Computed values

With r²SCAN, we obtain for the fluorine–iron complex (F<sub>O</sub>–Fe<sub>Ga</sub>) in β-Ga<sub>2</sub>O<sub>3</sub> (lowest-energy configuration for each charge state) (remark: the pair may not be bound; not checked against measurements) a (2+/+) charge transition level above the VBM of 0.18 eV, a dε(+2/+1)/dP, referenced to the VBM of 15 meV/GPa and a ∂(E<sub>CBM</sub> − ε(+2/+1))/∂P of 30 meV/GPa. Calculations on interstitial F in a stack of monoclinic HfO2(010) between TiN(001) electrodes with 3.7 more O per nm² (2.3 Å inside the electrode from interface 1, 9.4×10¹³ per cm²) with PBEsol (remark: one site in one model; the defect moves or rebonds away from this site; another form of the defect shifts it differently; only its sign was checked against measurements) yield a ΔSBH for electrons (positive = increase in effective work function) of -0.23 eV. With PBEsol, we obtain for Mg at the Rh(111)/TiN(111) coincidence interface with N-terminated TiN (area per solute 1.00 nm², supercell with 16:13 surface cells, rotation angle 13.9°, in-plane strains in TiN of -0.4% and -0.4%) (remark: the same calculation in r2SCAN missed its lab check; an idealized interface, with no sites tried inside the TiN) a free-surface minus interface segregation energy per solute atom (Rice-Wang, negative = embrittling), with the solute on the Rh fracture surface of 0.29 eV. With PBEsol on r2SCAN geometries, we obtain for an extra Pd atom in amorphous Ta50N32O18 (relaxed from the largest voids, mean over sites) (remark: the same calculation in r2SCAN missed its lab check; a learned potential made the glass; the glass settled further at some sites; other atoms move most in some hops; single hops understate the barrier to diffusion) an E<sub>m</sub> of the easiest single hop of 1.32 eV and a saddle-point solution energy of the lowest-barrier hop vs. bulk Pd of 2.19 eV. With RPBE//r2SCAN+rVV10, we obtain for the reaction N(g) → N(surface) on originally adsorbate-free NiSi(010) (space group setting Pnma, shortest cell edge b) after an uptake of 7.1 N atoms/nm² (1.13 nm² supercell) (remark: not checked against measurements; a rebuilt layer, which a real surface needn't reach; the starting surface has a lower form) a coverage-averaged reaction energy, 0 → this coverage of -5.60 eV. Calculations on the scandium–vacancy complex (Sc<sub>Hf</sub>–V<sub>O</sub>) in monoclinic HfO<sub>2</sub> (space group P2<sub>1</sub>/c, #14) (charge 0, spin 1/2, on the O site with 3 Hf at a mean 2.08 Å, about C1 symmetry, nucleus: Sc with 6 O at 2.05 to 2.23 Å, part of the defect, 4.1 Å from the atom with the most spin) with HSE06 (remark: transition-metal guests' couplings missed their lab check) yield an a<sub>iso</sub>(⁴⁵Sc) of 51.2 MHz and an anisotropic hyperfine constant b of ⁴⁵Sc (A∥ = a + 2b) of 8.81 MHz. Calculations on a S monomer on Re(0001) with transition-state theory on RPBE with r2SCAN+rVV10's prefactor (remark: the same calculation in r2SCAN+rVV10 missed its lab check on barriers) yield a hop frequency per pathway in the easiest direction at 25 °C of 36000 s⁻¹, a hop frequency per pathway in the easiest direction at 100 °C of 1.6e+06 s⁻¹, a hop frequency per pathway in the easiest direction at 250 °C of 1.2e+08 s⁻¹ and a hop frequency per pathway in the easiest direction at 400 °C of 1.4e+09 s⁻¹. Calculations on AlBrCl2 adsorbed on Al-terminated D023-ZrAl3(110) with rev-vdW-DF2 yield a shortest Al–Zr bond length between adsorbate and surface of 2.85 Å, a shortest adsorbate-surface Al-Al bond length of 2.91 Å, a shortest Cl–Al bond length between adsorbate and surface of 2.36 Å, an intra-adsorbate Al–Br bond length of 2.34 Å and a longest Al–Cl bond in the adsorbed species of 2.38 Å.